Task: estimate the r²SCAN result for orthorhombic MgSiN2 (Pna21) (remark: doubtful: it includes the strain energy of another functional's geometry).
Answer: formation enthalpy -1.42 eV per atom

Task: estimate the rev-vdW-DF2 result for WReSe$_3$Te (P3m1).
Answer: formation enthalpy -0.17 eV per atom

Q: What does GGA-PBE give for In$_2$AlPAs$_2$ (Cm)?
A: The formation enthalpy is -0.33 eV per atom.

Task: estimate the GGA-PBE result for YNiGa$_3$Ge (I4mm).
Answer: formation enthalpy -0.51 eV per atom